Computed values

| Formula | Space group | System | experimental value | Functional | Remark | Result |
|---|---|---|---|---|---|---|
| Ga4Ni3 | C2/m, No. 12 | - | - | DFT-PBE | - | electronic density of states near the Fermi level (within about 0.2 eV) 0.474 states/eV per atom |
| Ga3AlP2As2 | P3m1 | neutral Ga vacancy (site 3 of 3), 32-atom cell | - | DFT-PBEsol | doubtful: the moment doesn't fit the electron count, so bands are partly filled on this k-mesh | calculated largest spacing between adjacent energy levels near the Fermi level 0.763 eV; calculated energy gap between occupied and unoccupied states 0.000 eV |
| half-Heusler SnPtTi | - | neutral Pt(Sn), 24-atom cell | - | DFT-PBEsol | - | mean outward displacement of first-shell atoms from the defect site 0.043 Å; max. displacement of host atoms 0.043 Å |
| SbBr3 | R-3, No. 148 | two-dimensional (2D) nanosheet, 3 layers | - | DFT (LDA) | - | electron affinity χ 4.36 eV |
| TiZrS3Se | P3m1, No. 156 | Sb(Zr), 1 in 4 | - | r2SCAN+D3(BJ) | - | substitutional energy 5.17 eV |
| Sc2SeTe2 | R-3m, No. 166 | two-dimensional (2D) nanosheet, 2 layers | - | optB88-vdW | doubtful: so small a gap may close between the k-points | calculated energy band gap 0.07 eV |
| chalcopyrite AgInSe2 | I-42d | - | a = 6.104 Å (chalcopyrite) | DFT-r2SCAN | - | length of lattice vector a 6.148 Å; c 11.88 Å |
| ZnHgMgTe3 (11-20) | P3m1, No. 156 | 6.7 Å film | - | DFT-r2SCAN | - | electron affinity χ 3.60 eV |
| TaTiSi4 | Amm2, No. 38 | - | - | DFT-PBE | - | electronic density of states near the Fermi level (within about 0.2 eV) 0.429 states/eV per atom |
| Mg2Ge3O8 | C2/m, No. 12 | - | - | MACE-MPA-0+D3(BJ) (machine-learned potential) | - | Hill shear modulus 53.63 GPa; polycrystalline Young's modulus (Hill) 143.0 GPa; isotropic Poisson ratio (VRH) 0.333; longitudinal sound speed in the polycrystalline material 6.677 km s⁻¹; transverse sound velocity vt of the polycrystalline aggregate 3.343 km s⁻¹; Debye temperature derived from elastic moduli 509.8 K |
| In2ScAlN4 | Cm | - | - | DFT-r2SCAN | - | calculated energy band gap 1.48 eV |
| Nb5Te4 (001) | I4/m, No. 87 | 5.5 Å film | - | DFT-PBEsol | - | calculated energy band gap 0.00 eV |
| HfSeTe | P3m1, No. 156 | two-dimensional (2D) nanosheet, 4 layers | - | PBE+D3(BJ) | - | mean nearest-neighbour distance 2.736 Å; vertical height h between the lowest and highest atoms 22.54 Å; mean interlayer d-spacing 6.383 Å |
| ordered InP0.8Sb0.2 (11-20) | R3m, No. 160 | 6.4 Å film | - | vdW-DF-cx | - | ionization potential 4.98 eV |
| Zn2CdMg3O6 | P3m1, No. 156 | - | - | DFT (LDA) | - | Hill shear modulus 38.70 GPa; polycrystalline Young's modulus (Hill) 106.0 GPa; C11 189.4 GPa; C12 110.8 GPa |
| Ti2C | Fd-3m | (001) surface, 4.3 Å film | - | DFT (LDA) | - | electron affinity χ 3.92 eV |
| Pt2NbSi3 | Pmc21, No. 26 | - | - | r2SCAN+SOC | - | electronic density of states near the Fermi level (within about 0.4 eV) 0.294 states/eV per atom |
| hexagonal NiMnGe | P63/mmc, No. 194 | - | - | DFT-PBEsol | - | electronic density of states near the Fermi level (within about 0.4 eV) 0.654 states/eV per atom; spin polarisation of the electronic states near the Fermi level -19.69 %; maximum spin magnetic moment on a single atom 3.123 Bohr magnetons |
| Cu3Ni2 | C2/m, No. 12 | - | - | DFT-r2SCAN | doubtful | electronic density of states near the Fermi level (within about 0.2 eV) 0.712 states/eV per atom |
| Li7Mg | P-6m2 | Ag substituting for Mg, 1 in 6 | - | DFT-PBEsol | - | length of lattice vector a 6.056 Å; c 4.965 Å; average bond length at the dopant site (12 nearest neighbors) 2.916 Å; ΔV_atom/V_atom -1.976 % |
| ordered In0.25Ga0.75N | P3m1, No. 156 | O(N) (site 1 of 4), 25% O | - | DFT-PBEsol | - | length of lattice vector a 3.307 Å; c 10.87 Å; average bond length at the dopant site (4 nearest neighbors) 2.042 Å; ΔV_atom/V_atom 4.183 % |
| VTiGe4 (110) | F222, No. 22 | 6.5 Å film | - | rSCAN | - | E_vac − EF 4.51 eV |
| awaruite (FeNi3) | - | (111) face, 4.1 Å film | - | revPBE | doubtful: it includes the strain energy of another functional's geometry | γ_surf 1.81 J m⁻² |
| ZrTiBr3Cl3 | P31m | neutral Br vacancy, 24-atom cell | - | PBE+D3(BJ) | - | electronic density of states near the Fermi level (within about 0.4 eV) 0.445 states/eV per atom; spin polarisation of the electronic states near the Fermi level 58.48 %; total spin magnetic moment of the cell 2.434 Bohr magnetons; maximum spin magnetic moment on a single atom 0.802 Bohr magnetons |